Calculated properties

RPBE-D3//r2SCAN+rVV10 gives SiCl4 adsorbed on bare Si(100), with buckled dimers (p(2×2)) (coverage 0.85 per nm², reacted: split into SiCl3 (on Si) and Cl (on Si), 1 Si-Cl bond opened) (remark: the same calculation in r2SCAN+rVV10 missed its lab check; other products may be lower) an E$_{ads}$ for reactive adsorption from the gas phase (negative if exothermic) of -2.34 eV.